Computed values

Compound & Symmetry & Case & lab value & Theory & Result \\
\hline
MnNiSi & P63/mmc & - & MnNiSi (Pnma): saturation moment per atom 0.773 μB (300 K, at 20 kOe) & r2SCAN+rVV10 & total magnetic moment per atom 0.0 μB/atom \\
LuHO & Pnma, orthorhombic & - & - & r2SCAN+rVV10 & formation energy from the elements -2.5 eV per atom \\
AlP3O9 & R32 & start: r²SCAN & - & GW (G₀W₀@r2SCAN) & theoretical band gap E$_g$ 10.1 eV \\
Be$_4$ScC$_2$N & P$\bar{3}$m1, trigonal & - & - & r²SCAN & volume 8 Å³ per atom \\